compound, case, theory, remark, result
aqueous cleavage of the Si-H bond of Si(CH3)3-H (a cluster model of hydrogen-rich SiC or SiCO) by water, "direct mechanism in pure water, no adduct, 3 extra explicit H2O", ωB97M-V/SMD//B3LYP-D4, this method missed its lab check, "contribution of the gas-phase electronic energy to Δ‡G at T = 25 °C 371.1 kJ mol⁻¹; contribution of implicit solvation to the free energy of activation at 25 °C -217.3 kJ mol⁻¹; zero-point energy contribution to the Gibbs free energy of activation at 25 °C -24.0 kJ mol⁻¹; ΔH‡_thermal (25 °C, excl. ZPE) 4.8 kJ mol⁻¹; entropy term (-TΔS) of the free energy barrier at 25 °C 29.5 kJ mol⁻¹"
NH₃-aided aqueous reaction of water with the SiO₂ model cluster Si(OSiH₃)₃-OH that breaks the Si–O bond, "explicit solvation by 3 further H2O, 1 mol dm⁻³ etchant, by an associative mechanism", ωB97M-V/SMD//B3LYP-D4, this method missed its lab check, "contribution of the gas-phase electronic energy to Δ‡G at T = 25 °C -37.8 kJ mol⁻¹; contribution of implicit solvation to the free energy of activation at 25 °C 19.5 kJ mol⁻¹; zero-point energy contribution to the Gibbs free energy of activation at 25 °C 13.4 kJ mol⁻¹; ΔH‡_thermal (25 °C, excl. ZPE) -3.8 kJ mol⁻¹; entropy term (-TΔS) of the free energy barrier at 25 °C 67.0 kJ mol⁻¹"
OH⁻-induced splitting of Ti(OH)₂F-OTi(OH)₃ (TiO₂ model cluster) at its Ti–O bond under aqueous conditions, "3 extra explicit H2O, [etchant] = 1 M, hydrolysis pathway", ωB97M-V/SMD//B3LYP-D4, "this method missed its lab check; the metal has fewer neighbors than in many solids, so may react far more easily than its film; the metal may hold too few waters; ωB97M-V's barriers on metals are below measured ones; forms with a further bridge, which can be much lower, were left out", "contribution of the gas-phase electronic energy to Δ‡G at T = 25 °C -38.9 kJ mol⁻¹; contribution of implicit solvation to the free energy of activation at 25 °C 77.2 kJ mol⁻¹; zero-point energy contribution to the Gibbs free energy of activation at 25 °C -4.0 kJ mol⁻¹; ΔH‡_thermal (25 °C, excl. ZPE) -3.0 kJ mol⁻¹; entropy term (-TΔS) of the free energy barrier at 25 °C 4.6 kJ mol⁻¹"
H₃O⁺ acid hydrolysis of the Si-H bond in Si(SiH₃)F₂-H in aqueous solution (Si cluster model), "explicit solvation by 3 further H2O, 1 mol dm⁻³ etchant, by an associative mechanism", ωB97M-V/SMD//B3LYP-D4, "this method missed its lab check; probably too high, as the hydronium must stay beside the bond", "contribution of the gas-phase electronic energy to Δ‡G at T = 25 °C 126.3 kJ mol⁻¹; contribution of implicit solvation to the free energy of activation at 25 °C -83.0 kJ mol⁻¹; zero-point energy contribution to the Gibbs free energy of activation at 25 °C 1.7 kJ mol⁻¹; ΔH‡_thermal (25 °C, excl. ZPE) -5.6 kJ mol⁻¹; entropy term (-TΔS) of the free energy barrier at 25 °C 62.6 kJ mol⁻¹"
Si–H bond scission by HF₂⁻(aq) in the Si(OSiH₃)₂(SiH₃)–H cluster representing the native oxide of Si, "explicit solvation by 3 further H2O, 1 mol dm⁻³ etchant, by an associative mechanism", ωB97M-V/SMD//B3LYP-D4, this method missed its lab check, "contribution of the gas-phase electronic energy to Δ‡G at T = 25 °C -30.4 kJ mol⁻¹; contribution of implicit solvation to the free energy of activation at 25 °C 30.9 kJ mol⁻¹; zero-point energy contribution to the Gibbs free energy of activation at 25 °C 0.3 kJ mol⁻¹; ΔH‡_thermal (25 °C, excl. ZPE) 0.2 kJ mol⁻¹; entropy term (-TΔS) of the free energy barrier at 25 °C 57.3 kJ mol⁻¹"
aqueous-phase reaction of H2O with Si(SiH₃)F₂-SiH₃ (Si cluster model) that breaks the Si-Si bond, "2 additional explicit water molecules, pure water, associative mechanism", ωB97M-V/SMD//B3LYP-D4, this method missed its lab check, "contribution of the gas-phase electronic energy to Δ‡G at T = 25 °C 114.9 kJ mol⁻¹; contribution of implicit solvation to the free energy of activation at 25 °C -74.3 kJ mol⁻¹; zero-point energy contribution to the Gibbs free energy of activation at 25 °C 5.2 kJ mol⁻¹; ΔH‡_thermal (25 °C, excl. ZPE) -4.9 kJ mol⁻¹; entropy term (-TΔS) of the free energy barrier at 25 °C 51.7 kJ mol⁻¹"
"Ge–H bond of GeH₂(GeH₃)–H, a germanium cluster model, cleaved by water with NH₃ assisting, in water", "microsolvated by 3 additional H2O, c(etchant) = 1 mol/L, direct path without an adduct", ωB97M-V/SMD//B3LYP-D4, this method missed its lab check; ωB97M-V's barriers for Ge and SiGe are far above those from measured etch rates, "contribution of the gas-phase electronic energy to Δ‡G at T = 25 °C 175.1 kJ mol⁻¹; contribution of implicit solvation to the free energy of activation at 25 °C -65.3 kJ mol⁻¹; zero-point energy contribution to the Gibbs free energy of activation at 25 °C -8.2 kJ mol⁻¹; ΔH‡_thermal (25 °C, excl. ZPE) 1.4 kJ mol⁻¹; entropy term (-TΔS) of the free energy barrier at 25 °C 46.9 kJ mol⁻¹"
aqueous cleavage of the Ge-Ge bond of Ge(OGeH3)(GeH3)2-GeH3 (a cluster model of germanium under its native oxide) by F⁻, "microsolvated by 3 additional H2O, c(etchant) = 1 mol/L, direct path without an adduct", ωB97M-V/SMD//B3LYP-D4, this method missed its lab check; ωB97M-V's barriers for Ge and SiGe are far above those from measured etch rates, "contribution of the gas-phase electronic energy to Δ‡G at T = 25 °C -20.0 kJ mol⁻¹; contribution of implicit solvation to the free energy of activation at 25 °C 92.0 kJ mol⁻¹; zero-point energy contribution to the Gibbs free energy of activation at 25 °C -3.4 kJ mol⁻¹; ΔH‡_thermal (25 °C, excl. ZPE) -4.5 kJ mol⁻¹; entropy term (-TΔS) of the free energy barrier at 25 °C 69.7 kJ mol⁻¹"
HF₂⁻-induced splitting of Sc(OH)₂(H₂O)-NHSc(OH)₂(H₂O) (ScN model cluster) at its Sc–N bond under aqueous conditions, "3 extra explicit H2O, [etchant] = 1 M, incoming ligand coordinates to the metal first", ωB97M-V/SMD//B3LYP-D4, "this method missed its lab check; the metal has fewer neighbors than in many solids, so may react far more easily than its film; the metal may hold too few waters; ωB97M-V's barriers on metals are below measured ones; forms with a further bridge, which can be much lower, were left out", "contribution of the gas-phase electronic energy to Δ‡G at T = 25 °C 22.0 kJ mol⁻¹; contribution of implicit solvation to the free energy of activation at 25 °C 25.7 kJ mol⁻¹; zero-point energy contribution to the Gibbs free energy of activation at 25 °C -2.8 kJ mol⁻¹; ΔH‡_thermal (25 °C, excl. ZPE) -3.0 kJ mol⁻¹; entropy term (-TΔS) of the free energy barrier at 25 °C 5.1 kJ mol⁻¹"
aqueous-phase scission of the Si–Si bond in Si(OH)₃-Si(OH)₃ (a molecular model of silicon) by HF, "explicit solvation by 3 further H2O, 1 mol dm⁻³ etchant, by an associative mechanism", ωB97M-V/SMD//B3LYP-D4, this method missed its lab check, "contribution of the gas-phase electronic energy to Δ‡G at T = 25 °C 2.8 kJ mol⁻¹; contribution of implicit solvation to the free energy of activation at 25 °C 3.6 kJ mol⁻¹; zero-point energy contribution to the Gibbs free energy of activation at 25 °C 16.0 kJ mol⁻¹; ΔH‡_thermal (25 °C, excl. ZPE) -5.0 kJ mol⁻¹; entropy term (-TΔS) of the free energy barrier at 25 °C 62.1 kJ mol⁻¹"
Ge-Si bond breaking by HF(aq) plus H₃O⁺(aq) in SiGe modeled as a Ge(OH)₃-SiH₃ cluster, "microsolvated by 3 additional H2O, c(preassociated etchant) = 1 mol/L, associative path", ωB97M-V/SMD//B3LYP-D4, this method missed its lab check; ωB97M-V's barriers for Ge and SiGe are far above those from measured etch rates, "contribution of the gas-phase electronic energy to Δ‡G at T = 25 °C 345.6 kJ mol⁻¹; contribution of implicit solvation to the free energy of activation at 25 °C -135.7 kJ mol⁻¹; zero-point energy contribution to the Gibbs free energy of activation at 25 °C -13.1 kJ mol⁻¹; ΔH‡_thermal (25 °C, excl. ZPE) -3.0 kJ mol⁻¹; entropy term (-TΔS) of the free energy barrier at 25 °C 1.4 kJ mol⁻¹"
aqueous reaction of water with the TiO₂ model cluster Ti(OH)F₂-OTi(OH)₃ that breaks the Ti–O bond, "hydrolysis in pure H₂O, 3 explicit waters in addition to the reactants", ωB97M-V/SMD//B3LYP-D4, "this method missed its lab check; the metal has fewer neighbors than in many solids, so may react far more easily than its film; the metal may hold too few waters; ωB97M-V's barriers on metals are below measured ones; forms with a further bridge, which can be much lower, were left out", "contribution of the gas-phase electronic energy to Δ‡G at T = 25 °C 58.0 kJ mol⁻¹; contribution of implicit solvation to the free energy of activation at 25 °C -18.8 kJ mol⁻¹; zero-point energy contribution to the Gibbs free energy of activation at 25 °C -0.3 kJ mol⁻¹; ΔH‡_thermal (25 °C, excl. ZPE) -3.6 kJ mol⁻¹; entropy term (-TΔS) of the free energy barrier at 25 °C 5.7 kJ mol⁻¹"
Si–N bond cleavage in Si(OH)₃-NHSi(NH₂)₃ (silicon nitride cluster model) via acid hydrolysis with aqueous H₃O⁺, "explicit solvation by 3 further H2O, 1 mol dm⁻³ etchant, by an associative mechanism", ωB97M-V/SMD//B3LYP-D4, this method missed its lab check; ωB97M-V's Si-N barriers are far below those from measured etch rates, "contribution of the gas-phase electronic energy to Δ‡G at T = 25 °C 46.6 kJ mol⁻¹; contribution of implicit solvation to the free energy of activation at 25 °C 4.8 kJ mol⁻¹; zero-point energy contribution to the Gibbs free energy of activation at 25 °C -1.1 kJ mol⁻¹; ΔH‡_thermal (25 °C, excl. ZPE) -1.9 kJ mol⁻¹; entropy term (-TΔS) of the free energy barrier at 25 °C 4.2 kJ mol⁻¹"
Al–N bond cleavage in Al(OH)₂(H₂O)-NHAl(OH)₂(H₂O) (a cluster model of AlN) by H₂SO₄ in aqueous solution, "3 additional explicit water molecules, 1 M preassociated etchant, incoming ligand binds to the metal first", ωB97M-V/SMD//B3LYP-D4, "this method missed its lab check; the metal has fewer neighbors than in many solids, so may react far more easily than its film; the metal may hold too few waters; ωB97M-V's barriers on metals are below measured ones; forms with a further bridge, which can be much lower, were left out", "contribution of the gas-phase electronic energy to Δ‡G at T = 25 °C 136.1 kJ mol⁻¹; contribution of implicit solvation to the free energy of activation at 25 °C -38.9 kJ mol⁻¹; zero-point energy contribution to the Gibbs free energy of activation at 25 °C -19.2 kJ mol⁻¹; ΔH‡_thermal (25 °C, excl. ZPE) 0.2 kJ mol⁻¹; entropy term (-TΔS) of the free energy barrier at 25 °C -1.8 kJ mol⁻¹"
the aqueous cleavage of the Si-N bond of SiF3-N(CH3)SiH3 (a cluster model of SiCN) by HF, "3 further explicit waters, etchant at 1 mol/L, associative path", ωB97M-V/SMD//B3LYP-D4, this method missed its lab check; ωB97M-V's Si-N barriers are far below those from measured etch rates, "contribution of the gas-phase electronic energy to Δ‡G at T = 25 °C 92.6 kJ mol⁻¹; contribution of implicit solvation to the free energy of activation at 25 °C -31.4 kJ mol⁻¹; zero-point energy contribution to the Gibbs free energy of activation at 25 °C -8.3 kJ mol⁻¹; ΔH‡_thermal (25 °C, excl. ZPE) 0.4 kJ mol⁻¹; entropy term (-TΔS) of the free energy barrier at 25 °C -3.9 kJ mol⁻¹"
aqueous reaction of water with the InAs model cluster In(OH)₂(H₂O)-AsH₂ that breaks the In–As bond, "cluster-continuum, 1 added explicit waters, pure H2O, hydrolysis path", ωB97M-V/SMD//B3LYP-D4, "this method missed its lab check; the metal has fewer neighbors than in many solids, so may react far more easily than its film; the metal may hold too few waters; ωB97M-V's barriers on metals are below measured ones", "contribution of the gas-phase electronic energy to Δ‡G at T = 25 °C 62.6 kJ mol⁻¹; contribution of implicit solvation to the free energy of activation at 25 °C 8.6 kJ mol⁻¹; zero-point energy contribution to the Gibbs free energy of activation at 25 °C -6.1 kJ mol⁻¹; ΔH‡_thermal (25 °C, excl. ZPE) -4.3 kJ mol⁻¹; entropy term (-TΔS) of the free energy barrier at 25 °C 44.0 kJ mol⁻¹"
"cleavage of the Si-O bond at Si(CH₃)₂-O by the OH⁻ anion in water, low-κ organosilicate ring model Si(CH₃)₂O(SiH₂O)₃", "explicit solvation by 3 further H2O, 1 mol dm⁻³ etchant, by an associative mechanism", ωB97M-V/SMD//B3LYP-D4, this method missed its lab check, "contribution of the gas-phase electronic energy to Δ‡G at T = 25 °C -70.3 kJ mol⁻¹; contribution of implicit solvation to the free energy of activation at 25 °C 67.0 kJ mol⁻¹; zero-point energy contribution to the Gibbs free energy of activation at 25 °C 11.2 kJ mol⁻¹; ΔH‡_thermal (25 °C, excl. ZPE) -3.1 kJ mol⁻¹; entropy term (-TΔS) of the free energy barrier at 25 °C 62.3 kJ mol⁻¹"
the aqueous cleavage of the Y-O bond of YF2(H2O)-OY(OH)2(H2O) (a cluster model of Y2O3) by HF, "3 further explicit waters, etchant at 1 mol/L, a path on which the metal first binds the new group", ωB97M-V/SMD//B3LYP-D4, "this method missed its lab check; the metal has fewer neighbors than in many solids, so may react far more easily than its film; the metal may hold too few waters; ωB97M-V's barriers on metals are below measured ones; forms with a further bridge, which can be much lower, were left out", "contribution of the gas-phase electronic energy to Δ‡G at T = 25 °C 75.3 kJ mol⁻¹; contribution of implicit solvation to the free energy of activation at 25 °C -26.4 kJ mol⁻¹; zero-point energy contribution to the Gibbs free energy of activation at 25 °C -9.6 kJ mol⁻¹; ΔH‡_thermal (25 °C, excl. ZPE) 0.8 kJ mol⁻¹; entropy term (-TΔS) of the free energy barrier at 25 °C -4.0 kJ mol⁻¹"
the aqueous cleavage of the In-O bond of In(OH)F(H2O)-OIn(OH)2(H2O) (a cluster model of In2O3) by H3PO4, "3 further explicit waters, etchant at 1 mol/L, a path on which the metal first binds the new group", ωB97M-V/SMD//B3LYP-D4, "this method missed its lab check; the metal has fewer neighbors than in many solids, so may react far more easily than its film; the metal may hold too few waters; ωB97M-V's barriers on metals are below measured ones; forms with a further bridge, which can be much lower, were left out", "contribution of the gas-phase electronic energy to Δ‡G at T = 25 °C 14.5 kJ mol⁻¹; contribution of implicit solvation to the free energy of activation at 25 °C 26.8 kJ mol⁻¹; zero-point energy contribution to the Gibbs free energy of activation at 25 °C 2.5 kJ mol⁻¹; ΔH‡_thermal (25 °C, excl. ZPE) -4.2 kJ mol⁻¹; entropy term (-TΔS) of the free energy barrier at 25 °C 8.6 kJ mol⁻¹"
"aqueous cleavage of the Si-O bond of Si-OH at a corner of the cage Si4O6, whose other corners bear H (a cluster model of SiO2) by HF2⁻", "explicit solvation by 3 further H2O, 1 mol dm⁻³ etchant, by an associative mechanism", ωB97M-V/SMD//B3LYP-D4, this method missed its lab check, "contribution of the gas-phase electronic energy to Δ‡G at T = 25 °C -33.4 kJ mol⁻¹; contribution of implicit solvation to the free energy of activation at 25 °C 60.9 kJ mol⁻¹; zero-point energy contribution to the Gibbs free energy of activation at 25 °C 0.0 kJ mol⁻¹; ΔH‡_thermal (25 °C, excl. ZPE) -1.7 kJ mol⁻¹; entropy term (-TΔS) of the free energy barrier at 25 °C 3.3 kJ mol⁻¹"
the aqueous cleavage of the Sc-N bond of ScF2(H2O)-NHSc(OH)2(H2O) (a cluster model of ScN) by HCl, "3 further explicit waters, etchant at 1 mol/L, its parts already together, a path on which the metal first binds the new group", ωB97M-V/SMD//B3LYP-D4, "this method missed its lab check; the metal has fewer neighbors than in many solids, so may react far more easily than its film; the metal may hold too few waters; ωB97M-V's barriers on metals are below measured ones; forms with a further bridge, which can be much lower, were left out", "contribution of the gas-phase electronic energy to Δ‡G at T = 25 °C 57.9 kJ mol⁻¹; contribution of implicit solvation to the free energy of activation at 25 °C -0.2 kJ mol⁻¹; zero-point energy contribution to the Gibbs free energy of activation at 25 °C -3.2 kJ mol⁻¹; ΔH‡_thermal (25 °C, excl. ZPE) -4.2 kJ mol⁻¹; entropy term (-TΔS) of the free energy barrier at 25 °C 9.2 kJ mol⁻¹"
the aqueous cleavage of the Si-O bond of Si(CH3)(OH)2-OSiH3 (a cluster model of a low-k organosilicate) by water (helped by acetic acid), "3 further explicit waters, etchant at 1 mol/L, associative path", ωB97M-V/SMD//B3LYP-D4, this method missed its lab check, "contribution of the gas-phase electronic energy to Δ‡G at T = 25 °C 20.0 kJ mol⁻¹; contribution of implicit solvation to the free energy of activation at 25 °C 17.6 kJ mol⁻¹; zero-point energy contribution to the Gibbs free energy of activation at 25 °C -1.7 kJ mol⁻¹; ΔH‡_thermal (25 °C, excl. ZPE) -4.0 kJ mol⁻¹; entropy term (-TΔS) of the free energy barrier at 25 °C 62.8 kJ mol⁻¹"
aqueous cleavage of the Ge-O bond of Ge(GeH3)3-OGeH3 (a cluster model of germanium's native oxide) by F⁻, "explicit solvation by 3 further H2O, 1 mol dm⁻³ etchant, by an associative mechanism", ωB97M-V/SMD//B3LYP-D4, "this method missed its lab check; rough, as its top isn't a saddle", "contribution of the gas-phase electronic energy to Δ‡G at T = 25 °C -51.7 kJ mol⁻¹; contribution of implicit solvation to the free energy of activation at 25 °C 65.6 kJ mol⁻¹; zero-point energy contribution to the Gibbs free energy of activation at 25 °C 7.8 kJ mol⁻¹; ΔH‡_thermal (25 °C, excl. ZPE) -4.1 kJ mol⁻¹; entropy term (-TΔS) of the free energy barrier at 25 °C 66.6 kJ mol⁻¹"
"aqueous cleavage of the Sn-O bond of Sn(OH)3-OIn(OH)2(H2O) (a cluster model of an oxide of In, Ga, Zn or Sn, such as IGZO or ITO) by HF with H3O⁺", "3 additional explicit water molecules, 1 M preassociated etchant, incoming ligand binds to the metal first", ωB97M-V/SMD//B3LYP-D4, "this method missed its lab check; the metal has fewer neighbors than in many solids, so may react far more easily than its film; the metal may hold too few waters; ωB97M-V's barriers on metals are below measured ones; forms with a further bridge, which can be much lower, were left out", "contribution of the gas-phase electronic energy to Δ‡G at T = 25 °C -60.5 kJ mol⁻¹; contribution of implicit solvation to the free energy of activation at 25 °C 114.4 kJ mol⁻¹; zero-point energy contribution to the Gibbs free energy of activation at 25 °C -0.5 kJ mol⁻¹; ΔH‡_thermal (25 °C, excl. ZPE) 1.1 kJ mol⁻¹"
reaction of H₃O⁺(aq) with the AlN model cluster Al(OH)F(H₂O)-NHAl(OH)₂(H₂O) that hydrolyzes the Al–N bond, "3 extra explicit H2O, [etchant] = 1 M, hydrolysis pathway", ωB97M-V/SMD//B3LYP-D4, "this method missed its lab check; the metal has fewer neighbors than in many solids, so may react far more easily than its film; the metal may hold too few waters; ωB97M-V's barriers on metals are below measured ones; forms with a further bridge, which can be much lower, were left out", "contribution of the gas-phase electronic energy to Δ‡G at T = 25 °C 99.8 kJ mol⁻¹; contribution of implicit solvation to the free energy of activation at 25 °C -22.7 kJ mol⁻¹; zero-point energy contribution to the Gibbs free energy of activation at 25 °C -5.8 kJ mol⁻¹; ΔH‡_thermal (25 °C, excl. ZPE) -3.0 kJ mol⁻¹; entropy term (-TΔS) of the free energy barrier at 25 °C 5.1 kJ mol⁻¹"
HF-induced cleavage of the Si-C bond of SiF₃-CH₂OH in water (cluster model of an as-deposited or plasma-treated low-k film), "explicit solvation by 3 further H2O, 1 mol dm⁻³ etchant, by an associative mechanism", ωB97M-V/SMD//B3LYP-D4, this method missed its lab check, "contribution of the gas-phase electronic energy to Δ‡G at T = 25 °C 120.3 kJ mol⁻¹; contribution of implicit solvation to the free energy of activation at 25 °C 22.6 kJ mol⁻¹; zero-point energy contribution to the Gibbs free energy of activation at 25 °C -13.4 kJ mol⁻¹; ΔH‡_thermal (25 °C, excl. ZPE) -0.2 kJ mol⁻¹; entropy term (-TΔS) of the free energy barrier at 25 °C -2.1 kJ mol⁻¹"
the aqueous oxidation of the Ge-Ge bond of GeH2(GeH3)-GeH3 (a cluster model of germanium) by H2O2, "4 further explicit waters, etchant at 1 mol/L, one-step oxidation", ωB97M-V/SMD//B3LYP-D4, this method missed its lab check; ωB97M-V's barriers for Ge and SiGe are far above those from measured etch rates, "contribution of the gas-phase electronic energy to Δ‡G at T = 25 °C 109.9 kJ mol⁻¹; contribution of implicit solvation to the free energy of activation at 25 °C 5.7 kJ mol⁻¹; zero-point energy contribution to the Gibbs free energy of activation at 25 °C -0.7 kJ mol⁻¹; ΔH‡_thermal (25 °C, excl. ZPE) 0.9 kJ mol⁻¹; entropy term (-TΔS) of the free energy barrier at 25 °C 50.4 kJ mol⁻¹"
the aqueous cleavage of the Ge-O bond of Ge(OH)3-OSiH3 (a cluster model of SiGe's oxide) by HF2⁻, "no further explicit waters, etchant at 1 mol/L, associative path", ωB97M-V/SMD//B3LYP-D4, this method missed its lab check; with so few waters the barrier may be far off, "contribution of the gas-phase electronic energy to Δ‡G at T = 25 °C 32.3 kJ mol⁻¹; contribution of implicit solvation to the free energy of activation at 25 °C -0.7 kJ mol⁻¹; zero-point energy contribution to the Gibbs free energy of activation at 25 °C -2.0 kJ mol⁻¹; ΔH‡_thermal (25 °C, excl. ZPE) -1.5 kJ mol⁻¹; entropy term (-TΔS) of the free energy barrier at 25 °C 1.7 kJ mol⁻¹"
aqueous reaction of water with the SiGe model cluster Si(GeH₃)₃-OH that breaks the Si–O bond, "3 additional explicit water molecules, pure water, associative mechanism", ωB97M-V/SMD//B3LYP-D4, this method missed its lab check, "contribution of the gas-phase electronic energy to Δ‡G at T = 25 °C 54.5 kJ mol⁻¹; contribution of implicit solvation to the free energy of activation at 25 °C -19.0 kJ mol⁻¹; zero-point energy contribution to the Gibbs free energy of activation at 25 °C 2.3 kJ mol⁻¹; ΔH‡_thermal (25 °C, excl. ZPE) -0.7 kJ mol⁻¹; entropy term (-TΔS) of the free energy barrier at 25 °C 47.0 kJ mol⁻¹"
"Hf-O bond breaking in the cluster Hf(OH)₃-OAl(OH)₂(H₂O), modelling doped or mixed HfO₂, by HF together with H₃O⁺ in aqueous solution", "3 additional explicit water molecules, 1 M preassociated etchant, incoming ligand binds to the metal first", ωB97M-V/SMD//B3LYP-D4, "this method missed its lab check; the metal has fewer neighbors than in many solids, so may react far more easily than its film; the metal may hold too few waters; ωB97M-V's barriers on metals are below measured ones; forms with a further bridge, which can be much lower, were left out", "contribution of the gas-phase electronic energy to Δ‡G at T = 25 °C -27.0 kJ mol⁻¹; contribution of implicit solvation to the free energy of activation at 25 °C 56.1 kJ mol⁻¹; zero-point energy contribution to the Gibbs free energy of activation at 25 °C 11.2 kJ mol⁻¹; ΔH‡_thermal (25 °C, excl. ZPE) -5.4 kJ mol⁻¹; entropy term (-TΔS) of the free energy barrier at 25 °C 11.2 kJ mol⁻¹"
Mo-O bond breaking by HF(aq) plus H₃O⁺(aq) in MoO₃ modeled as a MoO₂(OH)-OMoO₂OH cluster, "3 additional explicit water molecules, 1 M preassociated etchant, incoming ligand binds to the metal first", ωB97M-V/SMD//B3LYP-D4, "this method missed its lab check; rough, as its top isn't a saddle; the metal has fewer neighbors than in many solids, so may react far more easily than its film; the metal may hold too few waters; ωB97M-V's barriers on metals are below measured ones; forms with a further bridge, which can be much lower, were left out", "contribution of the gas-phase electronic energy to Δ‡G at T = 25 °C -69.9 kJ mol⁻¹; contribution of implicit solvation to the free energy of activation at 25 °C 110.8 kJ mol⁻¹; zero-point energy contribution to the Gibbs free energy of activation at 25 °C -7.3 kJ mol⁻¹; ΔH‡_thermal (25 °C, excl. ZPE) -0.8 kJ mol⁻¹; entropy term (-TΔS) of the free energy barrier at 25 °C 0.8 kJ mol⁻¹"
the aqueous cleavage of the Si-O bond of Si(CH3)(OH)2-OSi(OH)3 (a cluster model of a low-k organosilicate) by H2PO4⁻, "3 further explicit waters, etchant at 1 mol/L, associative path", ωB97M-V/SMD//B3LYP-D4, this method missed its lab check, "contribution of the gas-phase electronic energy to Δ‡G at T = 25 °C 127.9 kJ mol⁻¹; contribution of implicit solvation to the free energy of activation at 25 °C -38.7 kJ mol⁻¹; zero-point energy contribution to the Gibbs free energy of activation at 25 °C -9.0 kJ mol⁻¹; ΔH‡_thermal (25 °C, excl. ZPE) -0.8 kJ mol⁻¹; entropy term (-TΔS) of the free energy barrier at 25 °C 2.5 kJ mol⁻¹"